First-principles data

Compound  Space group  Theory  Result  experiment
Fe₂W₃O₈  Cc, monoclinic  r²SCAN+U  density 8.86 g/cm³; energy above competing phases 79 meV/atom  -
Mo  -  DFT (r2SCAN)  density 10.18 g/cm³; energy above competing phases -2 meV/atom; cohesive energy 5.62 eV/atom; states at Fermi level 0.55 per eV per atom  density 10.2 g/cm³ (bcc, 298 K), cohesive energy 6.82 eV per atom (bcc)